LAK on r2SCAN geometries gives an O atom (bonded to 4 In; 3.18 Å from the defect) at an O vacancy holding one H (charge -1; as H on metal; the missing O was bonded to 1 In and 2 Zn; nearest metals Zn at 1.9 Å, In at 2.2 Å, Zn at 2.4 Å, Ga at 3.0 Å and Zn at 3.5 Å) in amorphous InGaZnO4 (remark: such values missed their lab check; a learned potential made the glass; metals trap two of the electrons, and in HSE06 such forms are almost never as stable as charge +1) a quadrupole coupling C_Q of ¹⁷O of 3.79 MHz.